First-principles data

crystal  space group  system  functional  remark  result
two-atom system of uncharged Ti and Mo in free space  -  lowest electronic state found, spin-unrestricted  scalar-relativistic ωB97M-V  unlike r2SCAN's  Nα − Nβ at R = 0.45 Å 0.00
single Bi atom on Se-deficient freestanding monolayer InSe, one Se atom removed from the top surface  -  where it lands from above  r²SCAN+rVV10  this method missed its lab check  height relative to the layer mid-plane (negative below) 3.30 angstrom
magnesia  #225  decohesion between adjacent (311) planes  DFT-r2SCAN  this method missed its lab check; may depend on the slab's thickness; leaves out plastic flow and lattice trapping  minimum Griffith mode-I fracture toughness over crack-front directions 1.24 MPa m^0.5; Griffith fracture toughness K_Ic (max. over crack front orientations) 1.26 MPa m^0.5
InGaZnO4 in the amorphous state  -  O atom (neighbours Ga at 1.98 Å (which has 5 O), Zn at 2.01 Å (4 O), In at 2.11 Å (5 O), In at 2.53 Å (6 O); 2.36 Å from the defect) at interstitial H (charge 0; as H on metal; nearest metals Zn at 1.7 Å, Ga at 2.4 Å, In at 2.7 Å, Zn at 2.8 Å and Ga at 2.9 Å)  HSE06 on r²SCAN geometries  a learned potential made the glass; the structure isn't a minimum in HSE06; this form is never the stable one in HSE06  Ns↑ − Ns↓ in the atom's PAW sphere 0.008 electrons; p-projected spin density integrated over the atomic PAW sphere 0.145 electrons
gaseous RuCl3(NH2)  -  name: amidotrichlororuthenium  ωB97M-V//ωB97X-D3(BJ)  not checked against measurements  vertical ionization potential 9.24 eV; adiabatic IE 9.11 eV; EA_vert 2.27 eV
β-Si3N4(0001) with 6.0 NH2 and 6.0 NH per nm²  -  loss peak (mostly the scissor of NH2 bonded to Si) in the infrared difference spectrum (after less before, reacting groups only, field normal to the surface, 20 cm-1 line width) of the step N-MoF5* + NH3 → N-MoF4(NH2)* + HF (earlier: MoF6 binds at N-H and loses F as HF; one surface proton had also moved), 1.5 nm² cell  r²SCAN+rVV10  not checked against measurements; the product may have lower forms  IR intensity loss per cell (equivalent single line of the same peak height) 76 km/mol
clean Ru(0001) surface  -  C atom (in C12H10Mo; bonded to H and 2 C, and to Ru of the surface) of reacted Mo(C6H6)2 (split into C12H10Mo (on Ru) and 2 × H (on Ru)), coverage 0.99 per nm²  r²SCAN ΔSCF on r²SCAN+rVV10 geometries  not checked against measurements; other products may be lower  core-level C 1s binding-energy shift (relative to C bonded to H, 2 C and Mo in gaseous Mo(C6H6)2, after adding the adsorbate-free surface's work function) -0.57 eV; initial-state part of the C 1s shift (relative to C bonded to H, 2 C and Mo in gaseous Mo(C6H6)2, after adding the adsorbate-free surface's work function) 1.92 eV; final-state (screening) part of the C 1s shift (relative to C bonded to H, 2 C and Mo in gaseous Mo(C6H6)2, after adding the adsorbate-free surface's work function) -2.49 eV
4H-silicon carbide  -  Zn(C), 4H polytype, hexagonal (h) C site, charge -1, 1 unpaired electron  DFT-PBEsol  rough, as its electronic state depends on the k-points  Zn–Si distance to the 2 nearest Si neighbors 2.13 angstrom; Zn–Si distance (3rd to 4th nearest Si atoms) 2.13 angstrom
the gas-phase reaction BH2(SMe) → BH2 + SMe  -  -  ωB97M(2)//PBE0-D3(BJ)  not checked against measurements  bond dissociation enthalpy at 298 K 469.1 kJ mol⁻¹
AlMe2Cl on clean GaN(10-10)  -  coverage 1.01 per nm², intact  RPBE-D3//r²SCAN+rVV10  not checked against measurements; at best metastable, as a reacted form is lower in r2SCAN+rVV10  E(adsorbate/surface) − E(surface) − ½E([AlMe2Cl]2) -2.00 eV
clean C54-TiSi2(001) slab  -  surface Ti atom (bonded to 8 Si, and to F of the adsorbate; 0.1 Å above the adsorbate-free surface's top heavy atom) beside adsorbed atomic F, coverage 0.64 per nm²  RPBE ΔSCF on r²SCAN+rVV10 geometries  its lab check passed, but had no case like this; the thin slab distorts; the surface is metastable, as it has a lower form; its calibration, in a metal, may not carry over  Ti 2p3/2 BE (vs. EF, one-point calibration to experiment) 454.47 eV
Cu(111) surface reaction between an adsorbed hfac ligand and NH3* that produces H(hfac)* and NH2*  -  Hhfac: hexafluoroacetylacetone (enol), hfac: hexafluoroacetylacetonate  harmonic transition-state theory on rev-vdW-DF2  this method missed its lab check on barriers; a lower minimum lies just before the saddle  log10 k_fwd (s⁻¹ per site, unit coverages) at 200 °C 3.8; log10 k_fwd (s⁻¹ per site, unit coverages) at 300 °C 5.2; log10 k_fwd (s⁻¹ per site, unit coverages) at 400 °C 6.1
SnO2 (P42/mnm) with S on 2.08% of the O sites (1.1×10²¹ cm⁻³)  -  periodic array of neutral dopants, at the undoped r2SCAN lattice, site symmetry m, no spin-orbit coupling  HSE06 on r²SCAN geometries  not checked against measurements; another form is close in energy, and other methods may prefer it  VBM energy of the doped crystal relative to the pristine VBM, after alignment at the host cores -0.087 eV; remaining spectral weight at the top of the valence band 83 %; S-projected weight of the valence-band edge 2.4 %; energy shift of the bottom of the conduction band on doping, with the cores of the host atoms lined up 0.109 eV; CBM spectral weight 98 %; proportion of the CBM wavefunction residing on S 1.5 %
reaction TaCp(CO)4(g) + 3 Al(C2H5)3(g) → Al3Ta(s) + CpH(g) + 9 C2H4(g) + 4 CO(g) + 4 H2(g)  -  -  ωB97M-V with measured sublimation enthalpies and rev-vdW-DF2's formation energy of the solid  this method missed its lab check  heat of reaction at 298 K (ΔH) 8.41 eV
amorphous In-Ga-Zn oxide (In:Ga:Zn = 10:1:1)  -  H atom (neighbours In at 1.78 Å (which has 5 O), In at 1.98 Å (5 O); nearest O at 2.61 and 2.65 Å) at interstitial H (charge -1; as H on metal; nearest metals In at 1.8 Å, In at 2.0 Å, Ga at 3.2 Å, In at 3.3 Å and Zn at 3.5 Å)  HSE06 on r²SCAN geometries  such values missed their lab check, which had only other elements; a learned potential made the glass; usually not the lowest form at this charge  ²H quadrupolar coupling constant (C_Q) 0.071 MHz; asymmetry parameter η of the electric field gradient tensor 0.19
amorphous SiO2 with 4.1×10¹⁴ OH/cm²  -  reaction OH* + APTES → C9H22NO3Si* + H2O (APTES = (3-aminopropyl)triethoxysilane), 1.45 nm² cell, gas at 10 Pa  transition-state theory on ωB97M-V//r²SCAN+rVV10  r2SCAN+rVV10 missed its lab check on sticking probabilities; a lower path may exist; one patch of a glass that a learned potential made; the slab has a lower form; with estimated vibrations  lg(r_net / s⁻¹) per site, competing pathways excluded, T = 150 °C -7.0; lg(r_net / s⁻¹) per site, competing pathways excluded, T = 250 °C -4.6; lg(r_net / s⁻¹) per site, competing pathways excluded, T = 350 °C -4.6; lg(r_net / s⁻¹) per site, competing pathways excluded, T = 450 °C -4.6
Ti_Al in Al3Ti(110) (Al termination, depth 4.0 Å)  -  -  rev-vdW-DF2  -  perpendicular height of titanium measured from the outermost atoms of the clean surface -3.96 angstrom; Ti off-centering distance 0.01 angstrom; distance d(Ti–Ti) to the nearest Ti 2.75 angstrom; distance between Ti and the closest Al atom 2.85 angstrom; Bader charge on Ti 0.56 e; maximum relaxation distance of any host atom 0.11 angstrom
the gas-phase dissociation TiF2(OH)2 → TiF(OH)2 + F  -  -  ωB97M-V//ωB97X-D3(BJ)  not checked against measurements  BDE at 0 K 5.61 eV
diamond cubic silicon  -  Pd(Si), charge +1, spin 1/2, about C3v symmetry, nucleus: Si with 3 Si at 2.34 to 2.38 Å and 1 Pd at 2.38 Å, 3.99 Å from the atom with the most spin, mean of 3 alike  DFT-HSE06  -  net spin within the atom's Voronoi cell 0.040 electrons; Ns↑ − Ns↓ in the atom's PAW sphere 0.001 electrons; p-projected spin magnetization within the atom's PAW sphere 0.009 electrons; d-orbital spin population in the atom's PAW sphere 0.003 electrons
HfF4(100) surface  -  reaction Hf(C2H5)* + F* + Zn(C2H5)2(g) → Hf(C2H5)2* + ZnF(C2H5)(g) at a top Hf atom (originally bonded to 6 F), 1.52 nm² cell  HSE06-D3(BJ)//r²SCAN+rVV10  not checked against measurements  energy of reaction for ligand uptake 1.50 eV
fluorine interstitial (F_i) in a-In-Ga-Zn-O with In:Ga:Zn = 1:2:1  -  charge -1, as a fluoride ion, with F bonded to Ga at 2.16 Å, Zn at 2.17 Å, In at 2.31 Å  DFT-r2SCAN  a learned potential made the glass  maximum harmonic wavenumber ν̃_max of the defect atoms, host held fixed 283 1/cm; QTAIM charge of that F atom -0.80 e
H adatom on Mo(321) precovered with 5.4 C atoms per nm²  -  1.11 nm² cell  optB88-vdW//rev-vdW-DF2  the same calculation in rev-vdW-DF2 missed its lab check on clean surfaces; the surface itself rearranges; the layer rearranges into a lower form than its reference; the layer has a lower arrangement that the search missed  reaction energy of formation from gaseous H2 -0.96 eV; change in adsorption energy relative to the clean surface (positive = weaker binding) -0.21 eV
the aqueous cleavage of the Si-C bond of SiF3-CH3 (a cluster model of a low-k organosilicate) by acid hydrolysis with H3O⁺  -  4 further explicit waters, etchant at 1 mol/L, associative path  DLPNO-CCSD(T)/CBS//B3LYP-D4 plus ωB97M-V/SMD solvation  this method missed its lab check; the change with temperature is unreliable; probably too high, as the hydronium must stay beside the bond  log10 of the Eyring rate constant per bond (s⁻¹) at 80 °C and 1 M etchant -15.9; log10 of the Eyring rate constant per bond (s⁻¹) at 160 °C and 1 M etchant -12.5
tetragonal (P42/nmc) Hf0.5Zr0.5O2 with V on 12.5% of the cation sites and N on 6.25% of the anion sites  -  stress-free, one quasi-random Hf14Zr14V4O60N4 cell  DFT-HSE06  not checked against measurements; the tetragonal cell is distorted, and is tetragonal only on average  ε∞ (mean) 4.83
zincite (zinc(II) oxide)  -  Vac(O), net spin 0 μB at charge +2 and 1 μB at charge +1  HSE06 + one-dimensional multiphonon theory  one charge is never the lowest (negative U); other routes probably dominate; such values missed their lab check badly, and real capture can be far faster  σp (direct multiphonon, 300 K, q = +1) 2.2e-23 cm²; σp (direct multiphonon, 450 K, q = +1) 1.3e-22 cm²; hole capture coefficient Cp at 300 K by direct multiphonon capture, initial charge state +1 1.9e-16 cm³/s; thermal activation energy of σp near 300 K, hole capture by the defect in charge state +1 0.13 eV
N on O's site in amorphous In-Ga-Zn oxide (In:Ga:Zn = 5:1:6)  -  -  DFT-HSE06  a learned potential made the glass; not checked against measurements, and a related check on crystals missed  standard deviation over sites of the Fermi level at which charge states +1 and -1 have equal formation energy 0.31 eV; standard deviation of ε(+1/-1) − E_VBM across sites 0.31 eV
hydroxylated m-ZrO2(-111) slab carrying 4.5 bridging OH per nm²  -  HfCl4 adsorbed on a full inhibitor layer of acetylacetone (enol) (bound by Hacac + OH* → C5H7O2* + H2O; 3.0 per nm²), 1.33 nm² cell  r²SCAN+rVV10  the adsorbed precursor has a lower state, perhaps behind a barrier  shortest distance from the molecule's Cl to an inhibitor's H 2.98 angstrom; z(Hf, precursor) − z(top heavy atom, undisturbed layer) 2.3 angstrom; total Bader charge of the adsorbed molecule 0.00 e
adsorbed-state dissociation Cu(CF3C(O)CC(CF3)O)* → Cu* + CF3C(O)CC(CF3)O* on θ-CuAl2(001) terminated by Al  -  -  harmonic transition-state theory on RPBE//rev-vdW-DF2  -  lg(k_fwd/s⁻¹) at 200 °C 6.1; lg(k_fwd/s⁻¹) at 300 °C 7.2; lg(k_fwd/s⁻¹) at 400 °C 8.0
unsupported (001) nanosheet comprising 6 cationic layers of orthorhombic Pca21-Hf0.5Zr0.5O2  -  polar axis c, Hf and Zr in alternate planes, with 1 × (NH2⁻ added on the positive face and H⁺ added on the negative face) per 26 Å² cell  HSE06 on r²SCAN+rVV10 geometries  not checked against measurements; rough, as the bare film leaves this phase  reaction energy ΔE per +/− charge pair deposited on the surfaces of the adsorbate-free slab, with NH3 as reactant (negative if downhill) -0.151 eV
an extra Na atom in amorphous Ta50C25N25  -  relaxed from the largest voids, mean over sites  DFT-r2SCAN  not checked against measurements; a learned potential made the glass; the glass settled further at some sites  solution energy with respect to elemental bulk Na 1.27 eV
gas-phase dissociation guan → (CH3)2NCNCH(CH3)2 + NiPr  -  parent molecule: the neutral radical of the N,N'-diisopropyl-2-dimethylamidoguanidinato ligand  PBE0-D3(BJ)//ωB97X-D3(BJ)  not checked against measurements  BDE at 0 K 3.23 eV
fivefold-coordinated site on GaF3(01-12)  -  reaction Ga(OCH3)2* + F* + Si(CH3)3(OCH3)(g) → Ga(OCH3)3* + SiF(CH3)3(g) at a top Ga atom (originally bonded to 5 F), 2.01 nm² cell  rev-vdW-DF2//r²SCAN+rVV10  not checked against measurements; a state may be metastable  energy of reaction for ligand uptake 0.03 eV